Task: estimate the PBEsol on rescaled r2SCAN geometries result for cleavage through a sheet of interstitial H in the (0001) plane of silicon carbide in P6₃mc (4H, guest density 6.1 H per nm², i.e. 1 per 2 primitive cells of the plane, neutral cell, separation between atomic planes 1.89 Å apart, exposing Si on one side and C on the other) (remark: not checked against measurements; may depend on the slab's thickness).
Answer: change in rigid work of separation per H atom relative to the pure crystal -4.53 eV